Relaxed structures from a DFT study of Si on Al's site near the interface of amorphous Al2O3 on amorphous InGaZn4O7

They can include metastable forms and reference structures, such as a clean host or a free molecule. Learned potentials proposed many of the starting structures, and made any amorphous part.

A periodic cell (Al103Ga22In22O310SiZn88, charge +1), relaxed in HSE06:
546
Lattice="11 11 0 -11 11 0 0 0 25.5228" pbc="T T T"
Zn 3.55 4.369 0.024
Al -7.375 12.347 0.005
Al 3.628 12.341 0.036
Zn 3.575 15.382 0.04
Zn 0.567 1.348 0.167
O -2.433 7.754 0.159
Zn 0.567 12.335 0.187
O -5.505 14.84 0.155
O 5.524 14.888 0.165
O -2.415 18.769 0.186
Al -0.303 4.579 0.311
Al -0.293 15.581 0.333
Zn 2.261 17.966 0.349
Zn 2.237 6.98 0.372
Zn -0.479 7.898 0.41
Zn -5.898 8.628 0.364
Zn 5.101 8.645 0.381
Zn -0.459 18.902 0.428
Ga -4.351 11.493 0.494
Ga 6.654 11.503 0.499
O -3.984 9.726 0.558
O 7.02 9.736 0.572
In -3.419 5.823 0.661
In -3.396 16.836 0.672
O -7.789 8.839 0.761
O 3.209 8.839 0.772
O 3.004 5.602 1.407
O -4.978 7.199 1.419
O 6.024 7.209 1.421
Zn -2.38 13.297 1.403
Zn 8.625 13.309 1.404
O 3.007 16.61 1.423
O -7.057 12.867 1.667
O 3.964 12.863 1.691
O -0.557 1.561 1.807
O -0.563 12.559 1.822
O -3.225 3.989 2.058
O -0.117 4.469 2.092
O 0.881 7.597 2.082
In -3.244 8.454 2.1
In 7.754 8.456 2.115
O -4.133 12.363 2.096
O 6.88 12.367 2.103
O -3.227 14.982 2.051
O -0.12 15.48 2.115
O 0.876 18.604 2.095
In -5.281 14.197 2.25
In 5.726 14.198 2.264
Zn 4.467 6.522 2.364
Zn 4.471 17.523 2.377
O -2.321 6.594 2.546
Zn 1.37 5.69 2.559
Zn -8.623 8.902 2.595
Zn 2.37 8.904 2.61
Zn 1.372 16.705 2.565
O -2.338 17.586 2.554
Zn -0.287 10.902 2.79
Zn 10.7 10.903 2.772
O -1.459 9.361 2.943
O -9.323 10.689 3.027
O 1.682 10.69 3.042
Ga -7.942 11.97 3.029
Ga 3.062 11.967 3.047
O -1.459 20.357 2.955
Zn 0.337 2.798 3.148
Zn 0.336 13.799 3.155
O 4.881 4.88 3.298
O 4.875 15.876 3.309
Zn -0.507 7.691 3.52
Zn -0.5 18.695 3.537
In -2.062 4.831 3.638
O -7.2 7.918 3.615
O 3.801 7.912 3.612
O -4.039 9.583 3.625
O 6.963 9.585 3.639
In -2.066 15.823 3.638
O 2.181 2.448 3.791
O -6.605 11.024 3.836
O 4.407 11.018 3.84
Zn -4.696 11.646 3.848
O 2.183 13.453 3.794
Zn 6.318 11.647 3.854
O 1.962 5.46 4.436
Zn -5.703 8.939 4.437
Zn 5.288 8.945 4.436
O -5.465 13.548 4.353
O 5.557 13.542 4.359
O 1.958 16.475 4.444
In 3.451 3.859 4.617
Ga -2.361 10.008 4.588
Ga 8.646 10.005 4.599
In 3.435 14.87 4.631
O -0.787 3.409 4.674
O -0.79 14.407 4.685
Zn -5.244 5.72 4.837
O 0.929 8.386 4.849
O -0.731 11.163 4.781
O 10.275 11.167 4.773
Zn -5.241 16.722 4.83
O 0.931 19.399 4.865
O -1.036 6.315 5.022
O -1.043 17.32 5.022
Zn 2.611 7.31 5.066
Zn -9.951 10.354 5.107
Zn 2.615 18.324 5.077
Zn 1.025 10.335 5.162
O -3.419 5.024 5.28
O -3.42 16.017 5.281
O -3.335 11.424 5.35
O 7.673 11.416 5.366
O -4.657 7.373 5.558
O 6.35 7.371 5.562
In 0.389 4.836 5.731
Zn -6.758 11.471 5.723
Zn 4.257 11.479 5.723
In 0.382 15.848 5.733
O -2.081 8.633 5.783
O -2.075 19.635 5.801
Ga -2.881 6.866 5.906
Zn -1.593 12.545 5.934
Zn 9.41 12.529 5.945
Ga -2.874 17.862 5.909
O 4.633 4.646 6.079
O 4.637 15.64 6.083
O -5.922 9.746 6.19
O 5.071 9.74 6.198
O -8.614 11.217 6.209
O 2.4 11.235 6.2
In -4.565 14.223 6.18
In 6.443 14.226 6.182
In -0.253 7.945 6.574
In -0.243 18.964 6.589
O 1.784 3.584 6.687
O 1.794 14.597 6.673
O 3.236 7.725 6.843
Zn -4.381 10.812 6.905
Zn 6.619 10.801 6.912
O 3.238 18.731 6.853
Zn 1.5 1.659 7.038
O -5.645 12.463 7.017
O 5.369 12.46 7.021
Zn 1.506 12.674 7.022
O -2.828 13.459 7.147
O 8.183 13.463 7.146
Zn -5.69 8.138 7.229
Zn 5.31 8.123 7.224
O 0.551 6.167 7.416
Zn 2.767 9.593 7.426
O 0.549 17.175 7.419
O 0.741 9.457 7.502
Zn -8.25 9.591 7.461
O -0.314 1.462 7.612
O -0.311 12.488 7.594
O 0.748 20.426 7.578
O -2.285 6.904 7.73
O -2.296 17.894 7.738
Zn 4.668 5.12 7.969
Zn 4.672 16.125 7.97
Zn 2.313 6.792 8.234
O 6.244 15.048 8.193
O -4.759 15.052 8.188
Zn 2.309 17.81 8.249
O -4.253 9.659 8.448
Ga 1.956 3.838 8.537
O -5.413 6.764 8.537
O 5.578 6.763 8.548
O 6.753 9.659 8.46
Ga 1.954 14.852 8.524
Zn -1.306 2.86 8.554
Zn 0.017 10.838 8.62
Zn -6.778 12.195 8.578
Zn 4.228 12.196 8.572
Zn -1.317 13.872 8.553
Zn 0.029 21.828 8.665
Zn -3.7 5.636 8.828
Zn -4.024 13.377 8.804
Zn 6.989 13.372 8.798
Zn -3.708 16.636 8.83
Zn -0.763 5.727 8.947
O -7.177 10.312 8.935
O 3.832 10.31 8.911
O -8.461 13.122 8.902
O 2.553 13.139 8.891
Zn -0.767 16.738 8.948
O 3.104 5.126 9.123
In -2.689 8.522 9.119
In 8.31 8.509 9.124
O 3.105 16.13 9.118
O -2.22 4.468 9.345
O 0.391 4.029 9.445
O 0.383 15.024 9.426
O -2.225 15.486 9.36
O -1.518 10.142 9.686
O 9.482 10.118 9.708
O 2.362 7.728 9.866
O -5.338 12.43 9.939
O 5.677 12.413 9.932
O 2.378 18.729 9.89
Zn 5.687 10.248 10.092
Zn -5.317 10.256 10.085
O 8.55 13.041 10.092
O -2.46 13.064 10.087
O 1.159 10.984 10.23
O -0.555 7.125 10.271
O -9.847 10.97 10.282
O -0.549 18.122 10.284
O -3.475 7.105 10.406
Zn -5.487 7.29 10.396
Zn 5.507 7.285 10.406
O -3.484 18.109 10.427
In -8.162 9.621 10.704
In 2.824 9.628 10.653
Ga -2.454 11.39 10.821
Ga 8.535 11.36 10.817
In -8.867 12.696 10.985
In 2.124 12.713 10.959
Ga -2.58 3.685 11.104
Ga 1.08 7.268 11.059
Ga -2.601 14.704 11.116
Ga 1.089 18.267 11.077
Zn 3.449 5.111 11.239
O 4.725 8.853 11.249
Zn 3.462 16.115 11.223
O -6.242 8.856 11.251
Zn 0.396 4.415 11.407
Zn -0.229 9.996 11.353
O -3.855 10.43 11.373
O 7.143 10.395 11.396
Ga -5.619 13.487 11.405
Ga 5.398 13.482 11.388
O -4.419 14.914 11.38
O 6.607 14.891 11.378
Zn 0.376 15.43 11.386
Zn -0.237 20.956 11.4
O -7.322 14.193 11.5
O 3.698 14.188 11.509
Zn -2.032 6.963 11.716
Zn -2.03 17.967 11.73
O -1.418 4.946 11.846
O -7.534 11.325 11.836
O 3.455 11.326 11.798
O -6.062 6.149 11.948
O -1.428 15.955 11.872
O 4.903 6.165 11.983
O 1.177 8.831 12.021
O 1.698 5.806 12.097
O 0.717 13.681 12.145
O 1.701 16.776 12.07
O 1.183 19.814 12.057
O 0.703 2.656 12.154
O -1.208 11.447 12.155
O 9.747 11.393 12.185
O -1.645 8.682 12.612
O -1.607 19.642 12.681
Zn -4.539 5.311 12.783
Zn -4.552 16.315 12.799
O -2.518 2.661 12.923
O -2.553 13.655 12.899
Zn -6.271 7.86 12.982
Zn 4.718 7.87 12.97
Zn -3.306 9.595 13.012
Zn 7.753 9.603 13.047
Ga -0.816 1.934 13.099
O 5.618 12.63 13.136
Ga -0.824 12.997 13.103
O -5.393 12.659 13.153
Al -6.907 11.56 13.436
Al 4.084 11.576 13.384
O -3.012 6.252 13.626
Zn -0.033 8.599 13.62
O -3.039 17.26 13.647
Zn 0.021 19.587 13.713
Zn -1.381 5.256 13.795
Zn -1.357 16.324 13.827
O 3.012 18.557 13.892
O 2.928 7.665 13.992
Al 2.024 17.087 14.028
Al 1.927 6.092 14.07
O -4.665 8.332 14.123
O 6.245 8.332 14.138
Ga -3.899 13.446 14.124
Ga 7.118 13.421 14.123
Zn 1.557 13.744 14.119
Zn -6.708 14.268 14.12
Zn 4.312 14.262 14.072
Zn 1.531 2.729 14.164
O 0.175 6.751 14.203
O 2.744 15.449 14.236
O 2.749 4.489 14.252
O 4.101 9.987 14.324
O -7.847 12.694 14.292
O 3.161 12.679 14.276
O 6.193 15.066 14.341
O 0.244 17.685 14.279
O 0.161 1.273 14.442
O -0.376 3.817 14.414
O -6.777 10.015 14.357
O 0.182 12.293 14.412
O -0.449 14.779 14.394
O -4.835 15.09 14.366
O -3.789 10.642 14.618
O 7.166 10.604 14.638
O 1.308 9.716 14.699
O 1.236 20.656 14.844
Si 2.794 9.037 14.882
Al -3.423 7.333 14.989
Al -8.148 8.946 14.955
Al -3.511 18.322 15.006
Al 5.731 9.748 15.294
Al -5.214 9.776 15.267
Al 0.381 11.049 15.532
Al -10.645 11.02 15.573
O -1.917 7.842 15.839
O -3.196 12.898 15.767
O 7.79 12.863 15.776
O -1.258 10.437 15.924
O -2.08 18.86 15.897
O 1.671 5.949 15.955
Al 0.075 6.755 16.021
O 9.707 10.422 15.967
Al -2.86 11.192 15.97
Al 8.104 11.151 15.995
O 4.379 16.689 16.019
O 1.886 17.015 16.014
Al -0.223 3.844 16.138
O 4.275 5.702 16.15
Al -0.217 14.78 16.108
Al -5.127 15.765 16.095
Al 5.908 15.771 16.055
Al 0.265 17.694 16.094
Al 2.874 4.476 16.162
O 4.592 14.23 16.151
O -6.398 14.262 16.193
Al 2.995 15.426 16.151
O -4.288 17.378 16.243
O 1.49 3.255 16.292
O -4.127 6.367 16.263
O 1.512 14.26 16.257
O 3.073 8.807 16.429
O 5.31 11.144 16.55
O -0.968 5.455 16.595
O -7.827 8.426 16.596
O -5.66 11.173 16.573
O -0.849 16.431 16.611
O -4.634 8.896 16.702
O 6.254 8.859 16.731
O -3.628 4.139 16.976
O 0.358 8.237 17.018
Al -1.251 9.002 16.965
O 0.946 11.53 17.035
O -3.572 15.177 16.986
Al -1.29 19.958 16.976
O -10.09 11.544 17.073
Al -6.154 12.792 17.136
Al 4.85 12.772 17.108
O 0.32 19.192 17.061
O -1.142 2.905 17.24
O -1.138 13.888 17.241
Al 3.496 17.49 17.396
Al -2.518 5.389 17.535
Al 1.644 12.997 17.521
Al -3.016 13.545 17.517
Al 7.974 13.541 17.514
Al 1.618 1.998 17.561
Al -2.38 16.335 17.58
Al 3.648 6.225 17.714
O 7.717 10.94 17.73
O -3.232 10.988 17.713
Al 6.451 7.417 17.823
Al -4.592 7.471 17.817
Al 1.941 8.697 17.778
Al 1.915 19.655 17.839
O 3.302 12.526 17.945
O 3.089 15.715 17.934
O 3.019 4.613 18.016
Al 6.059 10.207 17.992
Al -4.901 10.251 17.979
O -7.707 12.535 17.964
O -4.804 13.344 18.209
O 6.174 13.312 18.205
O -5.997 6.58 18.44
O 5.147 6.434 18.572
O -3.245 6.61 18.604
O 2.542 7.26 18.566
O -3.163 17.575 18.566
O 2.395 18.183 18.615
O -1.49 9.422 18.666
O -1.501 20.423 18.682
O -8.777 10.033 18.844
O 2.223 10.037 18.846
O 1.108 13.922 18.917
O 1.084 2.906 18.977
Al -0.822 3.074 19.095
O -1.872 4.565 19.082
O -5.01 8.832 19.081
O 5.992 8.772 19.1
O -2.19 12.886 19.073
O 8.796 12.869 19.051
Al -0.771 14.049 19.107
O -1.783 15.557 19.124
Al -2.038 11.128 19.241
Al 8.937 11.116 19.233
O -5.89 11.143 19.328
O 5.092 11.099 19.329
Al -7.656 11.326 19.256
Al 3.338 11.339 19.258
Al 2.524 15.176 19.488
Al 2.497 4.099 19.614
Al -5.199 14.068 19.743
Al 5.738 14.08 19.714
O -4.56 4.676 20.041
O 1.148 5.331 20.039
Al -5.811 5.919 20.068
O 0.76 8.393 20.107
Al -0.971 8.477 20.052
O 3.945 14.087 20.104
O -4.472 15.643 20.134
O 1.145 16.273 20.071
Al -0.985 19.5 20.079
Al -2.828 5.621 20.155
Al 5.27 5.868 20.232
O -6.998 14.078 20.152
Al -2.766 16.605 20.176
O 0.74 19.41 20.152
Al 2.052 6.979 20.311
O -0.313 11.243 20.256
O 10.681 11.257 20.271
Al 2.032 17.946 20.33
Al -9.815 10.147 20.429
Al 1.192 10.139 20.416
O -1.623 6.963 20.463
O -3.222 10.784 20.548
O -1.65 17.992 20.488
O 3.598 5.562 20.645
Al -5.95 8.62 20.565
Al 5.072 8.616 20.598
O 7.765 10.801 20.561
O 3.573 16.561 20.63
O -8.533 11.405 20.791
O 2.454 11.416 20.792
O -0.51 3.066 20.938
Al -4.87 11.307 20.863
Al 6.114 11.331 20.868
O -0.445 14.006 20.943
O -7.676 8.312 20.965
O 3.34 8.309 20.973
O 5.906 13.054 21.14
O -5.134 7.138 21.177
O -5.022 13.035 21.163
O 5.897 7.15 21.257
Al 0.511 4.428 21.394
Al 0.586 15.343 21.427
Al -0.256 1.457 21.648
O -1.46 9.169 21.624
O -5.689 9.959 21.655
O 5.313 9.972 21.669
Al -0.238 12.409 21.672
O -1.475 20.183 21.655
Al 4.262 13.622 21.847
Al -6.638 13.587 21.868
O 2.134 3.805 21.967
O -2.651 5.558 22.017
O 2.203 14.744 22.044
O -2.602 16.54 22.044
O 1.842 6.647 22.122
O 1.846 17.624 22.133
Al -1.96 7.296 22.179
Al -2.573 10.465 22.218
Al 8.428 10.497 22.229
Al -1.962 18.29 22.211
O 0.959 10.06 22.344
O -10.035 10.065 22.365
Al 3.27 5.325 22.501
O -1.754 12.113 22.514
O 9.245 12.14 22.521
Al 3.294 16.322 22.503
Al -8.638 11.312 22.576
Al 2.361 11.31 22.58
Al -8.009 8.053 22.736
Al 2.991 8.053 22.748
O -7.01 12.123 22.768
O 3.971 12.136 22.77
O -6.273 15.066 22.815
O 4.722 15.071 22.814
O 1.084 1.626 22.889
O -0.243 4.85 22.947
O 1.078 12.601 22.937
O -3.359 7.941 22.988
O -4.144 11.292 22.988
O 6.851 11.321 22.991
O -0.196 15.795 22.965
O -6.773 6.813 23.148
Al -5.01 7.204 23.071
Al 5.987 7.213 23.137
O 7.654 7.911 23.056
O 4.219 6.805 23.169
Al -2.065 4.6 23.339
O -0.556 7.494 23.268
O -0.544 18.487 23.275
Al -0.365 9.3 23.366
Al -5.917 10.536 23.382
Al 5.079 10.561 23.387
O -3.433 14.367 23.409
O 7.555 14.382 23.395
Al -2.025 15.568 23.352
Al -0.368 20.303 23.37
O -7.725 9.831 23.471
O 3.265 9.836 23.478
Al -3.09 12.641 23.539
Al 7.906 12.665 23.543
Al 0.825 6.357 23.643
Al 0.836 17.347 23.65
Al 1.639 3.261 23.717
Al 1.657 14.259 23.77
O -2.014 9.932 23.88
O 8.983 9.954 23.894
Al -4.949 15.202 24.018
Al 6.044 15.215 24.001
O 2.267 5.068 24.053
O -5.234 8.85 24.084
O 5.761 8.864 24.097
O 2.292 16.083 24.082
O -4.445 5.874 24.206
O 1.95 7.857 24.213
O -4.462 16.861 24.248
O 1.955 18.858 24.207
Al -3.29 8.885 24.539
Al 7.726 8.897 24.566
O -7.991 13.724 24.712
O 3.025 13.728 24.758
O 0.388 3.162 25.05
Al -8.868 9.564 24.984
Al 2.132 9.565 24.998
O -1.923 4.741 25.119
O 0.314 9.53 25.072
O -5.944 11.4 25.072
O 5.056 11.405 25.082
O 0.405 14.159 25.095
O -1.907 15.738 25.128
O 0.315 20.526 25.078
O -2.974 12.459 25.263
O 8.02 12.479 25.265
O 0.355 6.148 25.408
O 0.364 17.147 25.418
O -8.82 11.319 25.462
O 2.185 11.313 25.498
